DFT results

boron nitride (space group F-43m, cubic), slip by 1/2[1-10] on the (111) plane, shuffle set, free-electron concentration of 10×10²⁰ cm⁻³ | HSE06 on r²SCAN geometries (remark: not checked against measurements) | unstable stacking fault energy (also relaxed sideways) 6677 mJ/m²
CoSi2 (space group Fm-3m), slip by 1/2[1-10] on (111), between atomic planes 1.52 Å apart, under 3% tensile strain along the plane's normal, counting the work against that constant stress | DFT (r2SCAN) (remark: not checked against measurements) | unstable stacking fault energy (relaxed only along the normal) 1723 mJ/m² | fraction of the slip at the energy's maximum (relaxed only along the normal) 0.5 | greatest restoring stress (relaxed only along the normal) 15.58 GPa
aluminum(III) oxide (space group R-3c, rhombohedral), slip by 1/3[11-20] on the (0001) plane, interplanar spacing 0.48 Å at the slip plane | PBEsol on r²SCAN geometries (remark: not checked against measurements; the true top may lie between two points) | unstable stacking fault energy (also relaxed sideways) 2419 mJ/m²
InSb (space group F-43m), slip by 1/6[11-2] on (111), in the glide set, beside an intrinsic fault, as in twinning | DFT (r2SCAN) (remark: not checked against measurements) | unstable stacking fault energy (relaxed only along the normal, relative to the perfect crystal) 926 mJ/m² | fraction of the slip at the energy's maximum (relaxed only along the normal) 0.5 | greatest restoring stress (relaxed only along the normal) 11.11 GPa | fault energy after the whole slip (relaxed only along the normal, relative to the perfect crystal) 36.4 mJ/m²
hafnium(III) nitride (space group Fm-3m, cubic), slip by 1/2[1-10] on the (110) plane, compressed by 3% perpendicular to the plane, with the work term for that constant stress included | LDA on r²SCAN geometries (remark: not checked against measurements) | unstable stacking fault energy (relaxed only along the normal) 2238 mJ/m²
GaN (space group P63mc), slip by 1/3[-12-10] on (10-10), between atomic planes 1.84 Å apart, with 10×10²⁰ free holes per cm³ | LDA on r²SCAN geometries (remark: not checked against measurements) | unstable stacking fault energy (relaxed only along the normal) 2460 mJ/m²
cadmium monosulfide (space group P63mc, hexagonal), slip by 1/3[2-1-10] on the (0001) plane, shuffle set | LDA on r²SCAN geometries (remark: not checked against measurements) | unstable stacking fault energy (also relaxed sideways) 481 mJ/m²
Cu (space group Fm-3m), slip by 1/2[1-10] on (111) | LDA on r²SCAN geometries (remark: not checked against measurements) | unstable stacking fault energy (relaxed only along the normal) 614 mJ/m²
gallium sesquioxide (space group R-3c, rhombohedral), slip by 1/3[01-1-1] on the (01-12) plane, interplanar spacing 1.43 Å at the slip plane | LDA on r²SCAN geometries (remark: not checked against measurements) | unstable stacking fault energy (relaxed only along the normal) 3601 mJ/m²
ruthenium monoaluminide (space group Pm-3m, cubic), [001](100) slip | LDA on r²SCAN geometries (remark: not checked against measurements) | unstable stacking fault energy (relaxed only along the normal) 2047 mJ/m²
GaAs (space group F-43m), slip by 1/2[1-10] on (111), in the shuffle set, under 3% compressive strain along the plane's normal, counting the work against that constant stress | PBEsol on r²SCAN geometries (remark: not checked against measurements) | unstable stacking fault energy (also relaxed sideways) 1010 mJ/m²
indium monoarsenide (space group F-43m, cubic), slip by 1/2[1-10] on the (110) plane | DFT (r2SCAN) (remark: not checked against measurements) | unstable stacking fault energy (relaxed only along the normal) 1104 mJ/m² | fraction of the slip at the energy's maximum (relaxed only along the normal) 0.5 | greatest restoring stress (relaxed only along the normal) 8.50 GPa
wolfram (space group Im-3m, cubic), slip by 1/2[1-11] on the (110) plane, ε∥ = −2% (biaxial, in-plane, tension positive) | PBEsol on r²SCAN geometries (remark: not checked against measurements) | unstable stacking fault energy (relaxed only along the normal) 1751 mJ/m²
AlN (space group F-43m), slip by 1/2[1-10] on (111), in the glide set | HSE06 on r²SCAN geometries (remark: not checked against measurements) | unstable stacking fault energy (also relaxed sideways) 2281 mJ/m²
CdTe (space group F-43m), slip by 1/6[11-2] on (111), in the glide set, under 2% tensile biaxial strain in the plane | HSE06 on r²SCAN geometries (remark: not checked against measurements) | unstable stacking fault energy (relaxed only along the normal) 448 mJ/m² | fault energy after the whole slip (relaxed only along the normal) 12.1 mJ/m²
columbium (space group Im-3m, cubic), slip by 1/2[1-11] on the (110) plane, 3% tensile strain normal to the plane, including the work done against the constant normal stress | PBEsol on r²SCAN geometries (remark: not checked against measurements) | unstable stacking fault energy (relaxed only along the normal) 622 mJ/m²
Mg (space group P63/mmc), slip by 1/3[1-100] on (0001) | PBEsol on r²SCAN geometries (remark: not checked against measurements) | unstable stacking fault energy (relaxed only along the normal) 95.3 mJ/m² | fault energy after the whole slip (relaxed only along the normal) 36.6 mJ/m²
RhAl (space group Pm-3m), slip by [001] on (110), under 3% tensile strain along the plane's normal, counting the work against that constant stress | PBEsol on r²SCAN geometries (remark: not checked against measurements) | unstable stacking fault energy (relaxed only along the normal) 1195 mJ/m²
aluminium antimonide (space group F-43m, cubic), slip by 1/2[1-10] on the (111) plane, shuffle set, 3% tensile strain normal to the slip plane, including work against the constant normal stress | HSE06 on r²SCAN geometries (remark: not checked against measurements) | unstable stacking fault energy (also relaxed sideways) 974 mJ/m²
gold (space group Fm-3m, cubic), slip by 1/6[11-2] on the (111) plane, biaxially stretched by 2% in the plane | LDA on r²SCAN geometries (remark: not checked against measurements) | unstable stacking fault energy (relaxed only along the normal) 158 mJ/m² | fault energy after the whole slip (relaxed only along the normal) 78.6 mJ/m²
carborundum (space group F-43m, cubic), slip by 1/2[1-10] on the (111) plane, shuffle set, free-electron concentration of 2×10²⁰ cm⁻³ | DFT (r2SCAN) (remark: not checked against measurements) | unstable stacking fault energy (relaxed only along the normal) 4147 mJ/m² | fraction of the slip at the energy's maximum (relaxed only along the normal) 0.5 | greatest restoring stress (relaxed only along the normal) 43.49 GPa
tungsten silicide (space group I4/mmm, tetragonal), [100](011) slip, interplanar spacing 0.98 Å at the slip plane | DFT (r2SCAN) (remark: not checked against measurements) | unstable stacking fault energy (relaxed only along the normal) 2138 mJ/m² | fraction of the slip at the energy's maximum (relaxed only along the normal) 0.5 | greatest restoring stress (relaxed only along the normal) 23.12 GPa
AlAs (space group F-43m), slip by 1/2[1-10] on (111), in the shuffle set, with 2×10²⁰ free holes per cm³ | PBEsol on r²SCAN geometries (remark: not checked against measurements) | unstable stacking fault energy (relaxed only along the normal) 1011 mJ/m²
rhenium (space group P63/mmc, hexagonal), slip by 1/3[-1-123] on the (11-22) plane | PBEsol on r²SCAN geometries (remark: not checked against measurements) | unstable stacking fault energy (also relaxed sideways) 2278 mJ/m²
beryllium (space group P63/mmc, hexagonal), slip by 1/3[-12-10] on the (10-10) plane | RPBE on r²SCAN geometries (remark: not checked against measurements) | unstable stacking fault energy (relaxed only along the normal) 1028 mJ/m²
gallium monophosphide (space group F-43m, cubic), slip by 1/2[1-10] on the (111) plane, cut through the narrowly spaced double layer, i.e. the glide set | DFT (r2SCAN) (remark: not checked against measurements) | unstable stacking fault energy (relaxed only along the normal) 4154 mJ/m² | fraction of the slip at the energy's maximum (relaxed only along the normal) 0.5 | greatest restoring stress (relaxed only along the normal) 40.36 GPa
osmium (space group P63/mmc, hexagonal), slip by 1/3[-12-10] on the (10-10) plane, ε∥ = −2% (biaxial, in-plane, tension positive) | LDA on r²SCAN geometries (remark: not checked against measurements) | unstable stacking fault energy (relaxed only along the normal) 1409 mJ/m²
magnesium monoxide (space group Fm-3m, cubic), slip by 1/2[1-10] on the (110) plane, ε∥ = −2% (biaxial, in-plane, tension positive) | DFT (r2SCAN) (remark: not checked against measurements) | unstable stacking fault energy (relaxed only along the normal) 1263 mJ/m² | fraction of the slip at the energy's maximum (relaxed only along the normal) 0.5 | greatest restoring stress (relaxed only along the normal) 16.31 GPa
lead monoselenide (space group Fm-3m, cubic), slip by 1/2[110] on the (001) plane, interplanar spacing 3.09 Å at the slip plane | DFT (r2SCAN) (remark: not checked against measurements) | unstable stacking fault energy (relaxed only along the normal) 275 mJ/m² | fraction of the slip at the energy's maximum (relaxed only along the normal) 0.5 | greatest restoring stress (relaxed only along the normal) 2.10 GPa
elemental silicon (space group P63/mmc, hexagonal), slip by 1/3[2-1-10] on the (0001) plane, shuffle set | DFT (r2SCAN) (remark: not checked against measurements) | unstable stacking fault energy (relaxed only along the normal) 1981 mJ/m² | fraction of the slip at the energy's maximum (relaxed only along the normal) 0.5 | greatest restoring stress (relaxed only along the normal) 18.11 GPa
trinickel silicide (space group Pm-3m, cubic), slip by 1/2[1-10] on the (111) plane, interplanar spacing 2.00 Å at the slip plane | DFT (r2SCAN) (remark: not checked against measurements; this method probably overstates the magnetism) | unstable stacking fault energy (also relaxed sideways) 926 mJ/m² | fraction of the slip at the energy's maximum (also relaxed sideways) 0.7
Ru (space group P63/mmc), slip by 1/3[1-100] on (0001), under 2% tensile biaxial strain in the plane | RPBE on r²SCAN geometries (remark: not checked against measurements) | unstable stacking fault energy (relaxed only along the normal) 926 mJ/m² | fault energy after the whole slip (relaxed only along the normal) 647 mJ/m²